Simulation summary

| Crystal | Space group | Case | Functional | Remark | Result |
|---|---|---|---|---|---|
| HfZrO4 | P-1 | Ba on Hf's site, an ordered alloy | r2SCAN | this charge state isn't settled | minimum Ba–O interatomic distance in charge state +1 2.35 Å; off-center displacement of Ba (charge state +1) 0.61 Å |
| cubic strontium titanate | Pm-3m, no. 221 | barium replacing strontium (Ba_Sr) | HSE06 | this charge state isn't settled | minimum Ba–O interatomic distance in charge state +2 2.52 Å; off-center displacement of Ba (charge state +2) 0.09 Å |